{"formula": "Cr3Si-type Nb₃Pt", "case": "Ru_Pt, 25% Ru doping", "xc": "r2SCAN meta-GGA", "electronic density of states near the Fermi level (within about 0.4 eV) [states/eV per atom]": 0.908}
{"formula": "CaMg₆Cu₆", "sg": "#12", "case": "V_Mg[0] (site 3 of 3), simulation box of 26 atoms", "xc": "GGA-PBEsol", "electronic density of states near the Fermi level (within about 0.4 eV) [states/eV per atom]": 0.414}
{"formula": "full-Heusler MnFe₂Si", "xc": "HSE06 hybrid DFT", "electronic density of states near the Fermi level (within about 0.4 eV) [states/eV per atom]": 0.704, "spin polarization around the Fermi energy [%]": -62.72, "largest atomic spin magnetic moment [μB]": 3.411}
{"formula": "La₈Si₅As", "sg": "#82", "xc": "HISS", "electronic density of states near the Fermi level (within about 0.4 eV) [states/eV per atom]": 0.533}
{"formula": "Ca₅In", "sg": "#123", "xc": "HISS", "electronic density of states near the Fermi level (within about 0.4 eV) [states/eV per atom]": 0.675}
{"formula": "FeCoNi₄S₈", "sg": "#119", "case": "Bi_S (next to 1 Co and 3 Ni), 1 in every 16 substituted", "xc": "r2SCAN meta-GGA", "electronic density of states near the Fermi level (within about 0.4 eV) [states/eV per atom]": 0.527}
{"formula": "YLu2Ni3In3", "sg": "Amm2", "xc": "WC", "electronic density of states near the Fermi level (within about 0.4 eV) [states/eV per atom]": 0.681}
{"formula": "TaWSSe₃", "sg": "#8", "xc": "HSE06+D3(BJ)", "electronic density of states near the Fermi level (within about 0.4 eV) [states/eV per atom]": 0.253}
{"formula": "ordered Hf₀.₅Zr₀.₅Au", "sg": "#99", "case": "Oᵢ[0], simulation box of 32 atoms", "xc": "TM", "electronic density of states near the Fermi level (within about 0.4 eV) [states/eV per atom]": 0.490}
{"formula": "C14 TaCo₂", "sg": "#194", "case": "Mn_Co (site 1 of 2), 1 in every 24 substituted", "xc": "GGA-PBEsol", "electronic density of states near the Fermi level (within about 0.4 eV) [states/eV per atom]": 1.364, "spin polarization around the Fermi energy [%]": -1.46, "net spin magnetisation per cell [μB]": 2.917, "largest atomic spin magnetic moment [μB]": 0.870}
{"formula": "Co₇Si", "sg": "#225", "case": "Al_Si, 1 in every 4 substituted", "xc": "HSE06 hybrid DFT", "electronic density of states near the Fermi level (within about 0.4 eV) [states/eV per atom]": 0.270, "spin polarization around the Fermi energy [%]": -9.02, "net spin magnetisation per cell [μB]": 44.79, "largest atomic spin magnetic moment [μB]": 1.724}
{"formula": "SrGaSi", "sg": "#187", "case": "Zn_Ga, 1 in every 8 substituted", "xc": "HSE06 hybrid DFT", "electronic density of states near the Fermi level (within about 0.4 eV) [states/eV per atom]": 0.288}
{"formula": "Sc₅RuAu₄", "sg": "#123", "case": "Lu_Sc (site 1 of 3), 20% Lu doping", "xc": "LAK", "electronic density of states near the Fermi level (within about 0.4 eV) [states/eV per atom]": 0.547}
{"formula": "NbV₃Mo₂Al₂", "sg": "#5", "xc": "GGA-PBEsol", "electronic density of states near the Fermi level (within about 0.4 eV) [states/eV per atom]": 1.151, "ΔE_mix vs. Ama2 V₂MoAl and Ama2 Nb₂MoAl [meV per atom]": 10.40}
{"formula": "La₆Ir₂PtNi", "sg": "#146", "xc": "HSE06 hybrid DFT", "electronic density of states near the Fermi level (within about 0.4 eV) [states/eV per atom]": 0.604}
{"formula": "K₂NbSnO₆", "sg": "#225", "xc": "GGA-PBEsol", "electronic density of states near the Fermi level (within about 0.4 eV) [states/eV per atom]": 0.492}